First-principles data

Formula  Symmetry  Functional  Result
Ti5Fe4Al  #123  r²SCAN  ε2^inter(3 eV) 20; ε2^inter(5 eV) 8.1
Sc3Au2Zn2  Cmmm  r²SCAN  ε2^inter(0.5 eV) 76; ε2^inter(0.75 eV) 51; ε2^inter(1 eV) 32; ε2^inter(1.25 eV) 20; ε2^inter(1.5 eV) 14; ε2^inter(2 eV) 7.6